Computed values

formula; space group; case; functional; remark; result
AcCsS₂; R3m; neutral missing S atom (V_S) (site 2 of 2), relative to the pure elements, supercell of 28 atoms; DFT-HSE06; doubtful: it includes the strain energy of another functional's geometry; defect formation enthalpy ΔH_f 5.0 eV
CoSi; Pnma; -; r2SCAN+rVV10; -; magnetic moment 0.2 Bohr magnetons per atom
Ga₄Zr₅; P6₃/mcm; Ge-for-Ga substitution (Ge_Ga) (8-fold site), substitution level 1/16; DFT-r2SCAN; -; "a 8.394 Å; c-axis lattice parameter 5.735 Å; avg. dopant–NN distance (8 neighbors) 2.732 Å; relative change in volume per atom 0.107 %"
Ga7AlP4As4; R3m; neutral Ga-on-P antisite (site 4 of 4), 48-atom cell, from the pure elements; DFT (LDA); doubtful: it includes the strain energy of another functional's geometry; defect formation enthalpy ΔH_f 2.2 eV
GaAu₂Mn; Fm3̄m; Ge-for-Ga substitution (Ge_Ga), substitution level 1/8; DFT-PBEsol; doubtful; net spin magnetic moment per cell 31.42 μB
CaMgAu2; P4/mmm; (110) surface, 12.1 Å film; HISS+SOC; -; computed bandgap energy 0.0 eV
MoWS₂Te₂; P2₁/m; Sb-for-Mo substitution (Sb_Mo), substitution level 1/4; SCAN; doubtful: it includes the strain energy of another functional's geometry; substitution energy E_sub 3.9 eV
Ni2AuInSb; P3m1; (11-20) surface, 6.3 Å film; DFT-HSE06; -; WF 4.6 eV
ScY₃O₆; R3̄; Ag-for-Y substitution (Ag_Y), substitution level 1/12; CAM-B3LYP; doubtful; computed largest energy gap near the Fermi level 5.146 eV
Cu₃SbSe₄; I4̄2m; -; DFT-PBEsol; -; average DOS within approximately ±0.4 eV of the Fermi level 0.393 states/eV per atom
FeRuLaSi₂; I4̄m2; -; MACE-MPA-0 (machine-learned potential); -; V/N 17 Å³ per atom
MgC₂; P4₂/mnm; Sn-for-Mg substitution (Sn_Mg), substitution level 1/8; DFT-r2SCAN; -; substitution energy E_sub 4.5 eV